Simulation summary

Compound	Symmetry	Method	Remark	Magnetic moment [μB per atom]
Sr15Ba4O19	P-1, #2	r²SCAN	-	0.00
lead fluoroiodide	P4/nmm, #129	vdW-DF-cx	-	0.00
La2Ni2In	Cmmm	PBE	-	0.00
PtTmAs	P63/mmc, #194	r²SCAN	4f moments left out	0.00
GaSc	Cmcm, #63	PBE	-	0.00
PtRh3Ba2	R-3m, #166	r²SCAN	the magnetic order is undecided	0.11
ZrSe4I	Cmc21, #36	optB86b-vdW	-	0.00
CaIr2Al2	P4/nmm	PBE	-	0.00
Pt2Ir3Ru3P4	P-43m, #215	r²SCAN	-	0.00
SrNi12B6	R-3m	r²SCAN	-	0.00
Ga5Co2Pr	Immm, #71	r²SCAN	4f moments left out	0.00
Ga2BeBr4	P212121, #19	r2SCAN+rVV10	-	0.00
Ga2Ni	Fm-3m, #225	r²SCAN	-	0.00
marcasite-type ruthenium diantimonide	Pnnm, #58	PBE	-	0.00
HfPbF8	I-4m2, #119	r2SCAN+rVV10	-	0.00
titanium dioxide-II	Pbcn, #60	r²SCAN	-	0.00